DFT results

Q: What does GLLB-SC give for zincblende aluminum phosphide (+0.8% biaxial strain in the (110) plane)?
A: The hole eff. mass (directional harmonic avg.) is 0.389 m_e.

Task: estimate the RPBE result for AuGaCl4 [C2/m] (remark: doubtful).
Answer: hole eff. mass (directional harmonic avg.) 3.374 m_e

Task: estimate the DFT-LDA result for Pb2AlNbO6 [P4/mmm] (+1.5% biaxial strain in the (001) plane).
Answer: hole eff. mass (directional harmonic avg.) 0.396 m_e and direction-averaged in-plane stress σip (positive for tension) 5.439 GPa

Q: What does DFT-LDA give for ordered Sn0.125Si0.875C [#8] (+4.5% shear strain between [001] and [010])?
A: The hole eff. mass (directional harmonic avg.) is 0.727 m_e, the E(ε) − E(0) is 12.29 meV/atom and the shear stress τ is 8.201 GPa.